{"formula": "MgPt3", "sg": "I4/mmm, no. 139", "xc": "r2SCAN meta-GGA", "lattice constant a [Å]": 3.952, "c-axis length [Å]": 15.61}
{"formula": "BiTaO4", "sg": "P-1, no. 2", "case": "gallium-on-tantalum substitution (site 1 of 2), 1 in every 4 substituted", "xc": "GGA-PBEsol", "lattice constant a [Å]": 5.381, "b-axis length [Å]": 7.608, "c-axis length [Å]": 7.629, "doped-site bond distance d_avg, averaged over the 6 nearest neighbours [Å]": 2.003, "per-atom volume change ΔV/V_0 [%]": -4.603}